First-principles data

[PBEsol] Ti3Sn [Pm-3m]: D(E) averaged from about 0.2 eV below to about 0.2 eV above EF = 1.477 states/eV per atom, Fermi velocity averaged over the Fermi surface = 2.046 10⁵ m/s
[DD-RSH-CAM] TiSiO₄ [I4̄m2, no. 119]: calculated lowest direct band-gap energy E_dir = 5.476 eV
[OFR2] ordered CdTe₀.₅Se₀.₅ [P4̄m2, no. 115]: energy of mixing ΔE_mix (reference states: CdTe and CdSe, both in space group F4̄3m) = 13.14 meV atom⁻¹
[HSE06] HfMo₂VC₄ [I4/mmm, no. 139]: calculated band gap = 0.0 eV
[r2SCAN] Sr₃ZnGa₃Si₂ [P6̄2m, no. 189]: mass density = 4.705 g/cc, average nearest-neighbour interatomic distance = 2.867 Å, cell parameter a = 7.287 Å, c lattice constant = 4.556 Å, mean bond length between the Ga site and its 12 nearest neighbours = 3.199 Å
[r2SCAN] In3Ga3AlAs7 [R3m], on the lattice of In3Ga3AlP7: average nearest-neighbour interatomic distance = 2.406 Å, mean bond length between the As site and its 4 nearest neighbours = 2.451 Å
[MS-B86bl] TiIr [Cmmm]: D(E) averaged from about 0.2 eV below to about 0.2 eV above EF = 0.634 states/eV per atom, Fermi velocity averaged over the Fermi surface = 3.635 10⁵ m/s
[PBEsol] BaSrCu [I4mm, no. 107]: resistivity ρ at 300 K = 46 μΩ-cm